Calculated properties

Compound; Symmetry; Case; observed; Theory; Remark; Result
hexagonal TaYN2; P6_3/mmc; -; -; r2SCAN+SOC; -; computed band-gap energy 0.00 eV
tetragonal VAg2CdS4; I-4; -; -; r2SCAN meta-GGA; -; lowest zone-center optical phonon frequency (negative if imaginary) 35.18 cm^-1
In2Ga2AlP5; Imm2; -; -; DFT (PBEsol); -; V/N 22.1 Å^3/atom
monoclinic ZnMnSr2O2S2; Cm; -; -; r2SCANh; -; largest atomic spin magnetic moment 4.009 μB
monoclinic Sc2SrBaTe6; Cm; -; -; PET-OMat-S (machine-learned potential); -; "Γ-point frequency of the computational cell's topmost phonon branch 203.9 cm^-1; E_mix (ref. BaScTe3 and SrScTe3, both C2/m) 1.977 meV/atom"
monoclinic TiSn2Se4Te2; C2/m; -; -; r2SCAN+D3(BJ); -; "theoretical density 5.941 g/cm³; average nearest-neighbor distance 2.694 angstrom; a 13.67 angstrom; b 3.780 angstrom; unit-cell parameter c 9.541 angstrom; lattice angle β of the conventional cell 103.8 deg"
orthorhombic GaTi2P; Cmcm; -; -; PET-OMat-S (machine-learned potential); -; lowest zone-center optical phonon frequency (negative if imaginary) 85.51 cm^-1
NiPtO3; R-3; -; -; DFT-LDA; -; net magnetic moment μ 0.00 μB/atom
tetragonal SnSr4P; P4/mmm; -; -; DFT (PBEsol); -; "electronic DOS in a window of about ±0.2 eV centered on the Fermi energy 0.453 states/eV per atom; G_Hill 17.24 GPa; Hill-averaged Young's modulus 43.80 GPa; elastic stiffness constant C11 54.53 GPa; elastic stiffness constant C12 28.63 GPa; elastic stiffness constant C13 12.50 GPa"
Zr2Pt2GaSb; I-42d; -; -; DFT (PBEsol); doubtful; "one-third of the trace of the high-frequency dielectric tensor 17.63; static refractive index n(0) averaged over directions 4.199"
Sc2RuPd; P4/mmm; -; -; PET-OMat-S (machine-learned potential); -; bulk modulus B 120 GPa
monoclinic Bi2Cd2Sr; C2/m; in the SrZn2Bi2 lattice; -; r2SCAN+SOC; -; electronic DOS in a window of about ±0.2 eV centered on the Fermi energy 0.025 states/eV per atom
Zn5In2S8; I-4m2; -; -; r2SCAN meta-GGA; -; "a 7.688 angstrom; unit-cell parameter c 10.97 angstrom; theoretical density 4.164 g/cm³; average nearest-neighbor distance 2.335 angstrom; average distance from Zn to its 4 nearest neighbors 2.352 angstrom"
monoclinic ZnHg2CdTe2S2; Cm; -; -; MACE-MPA-0 (machine-learned potential); -; "G_Hill 14.58 GPa; Hill-averaged Young's modulus 38.95 GPa; Γ-point frequency of the computational cell's topmost phonon branch 243.6 cm^-1; E_mix (ref. CdHg2ZnTe4 and CdHg2ZnS4, both Cm) 48.52 meV/atom; Poisson's ratio (Hill) 0.336; longitudinal sound speed in the polycrystalline material 3.071 km s⁻¹"
tetragonal LiNa2OCl; P4/mmm; -; -; DFT (PBEsol); -; "G_Hill 28.12 GPa; Hill-averaged Young's modulus 68.59 GPa; elastic stiffness constant C11 78.44 GPa; elastic stiffness constant C12 18.08 GPa; elastic stiffness constant C13 18.30 GPa"
trigonal BiCdRbF6; P312; -; -; r2SCAN+D3(BJ); -; conduction-band effective mass 1.14 m0
Pd2PtSn; P4/mmm; -3% biaxial strain in the (001) plane; -; vdW-DF2; -; "average Fermi velocity 2.282 10⁵ m/s; energy relative to the unstrained structure 17.26 meV/atom; avg. in-plane stress (+ = tension) -5.274 GPa"
monoclinic Hg3SbAs2P3; Cm; -; -; r2SCAN+D3(BJ); -; computed band-gap energy 0.27 eV
1T-TiS2; P-3m1; +2% uniaxial strain along [11-20], other dimensions held; -; GFN1-xTB (tight binding); doubtful: it relaxed to a cell whose proportions differ from the given one's by over 8%; "electronic DOS in a window of about ±0.2 eV centered on the Fermi energy 1.745 states/eV per atom; average Fermi velocity 0.490 10⁵ m/s; energy relative to the unstrained structure 2.682 meV/atom; stress along the uniaxial loading direction (positive for tension) 2.204 GPa"
high-pressure clinoenstatite (MgSiO3); C2/c; -2.25% biaxial strain in the (001) plane, other dimensions held; -; DFT (PBEsol); -; lowest zone-center optical phonon frequency (negative if imaginary) 160.6 cm^-1
monoclinic Tl2LaAcSe3S; Pm; -; -; optB86b-vdW; doubtful: it includes the strain energy of another functional's geometry; formation energy per atom -1.49 eV per atom
Mg2IrCuN2; Pmmm; -; -; MACE-MPA-0 (machine-learned potential); -; lowest zone-center optical phonon frequency (negative if imaginary) -51.22 cm^-1
cubic In3AlP4; P-43m; -; -; PET-MAD-S 1.6 (machine-learned potential); -; V/N 24.3 Å^3/atom
tetragonal Ga6AuCa; P4/mmm; -; -; BLYP; -; electronic DOS in a window of about ±0.2 eV centered on the Fermi energy 0.267 states/eV per atom
tetragonal InCu2BSe4; I-4; -; -; evGW0@r2SCAN; -; computed band-gap energy 1.41 eV
rhombohedral Cd5Se3Te2; R3m; under uniaxial strain of +0.75% in the [0001] direction; -; MACE-MPA-0 (machine-learned potential); -; "energy relative to the unstrained structure 0.291 meV/atom; stress along the uniaxial loading direction (positive for tension) 0.381 GPa"
cubic Rh7V; Fm-3m; -; -; HSE06 hybrid DFT; -; lowest zone-center optical phonon frequency (negative if imaginary) 90.24 cm^-1
trigonal GeSn6C; P3m1; under biaxial strain of +2.4% in the (0001) plane; -; r2SCAN meta-GGA; -; perpendicular strain ε_⊥ along the (0001) normal -1.104 %
KYS2; R-3m; -; -; DFT (PBEsol); without LO-TO splitting; maximum zone-center phonon frequency (no LO-TO splitting) 269 cm^-1
LaIrPt; Imma; -; -; HSE06 hybrid DFT; -; V/N 19.2 Å^3/atom
3R beta-CuCNS; R3m; -; -; r2SCAN meta-GGA; -; "elastic stiffness constant C33 229.2 GPa; elastic stiffness constant C44 8.07 GPa; Poisson's ratio (Hill) 0.360; longitudinal sound speed in the polycrystalline material 5.013 km s⁻¹; shear sound speed (polycrystalline) 2.347 km s⁻¹; Debye temperature (elastic) 306.3 K"
α-AgGaO2; R-3m; -3% biaxial strain in the (0001) plane, other dimensions held; unstrained AgGaO2 (β, Pna21): band gap = 2.1 eV; DD-r2SCANH; -; computed smallest direct gap 3.766 eV